compound  space group  theory  root-mean-square Fermi velocity [10⁵ m/s]  excess of the majority spin's squared plasma frequency over the minority's [eV²]
MnVGe  Pnma  r2SCAN  2.14  -1.7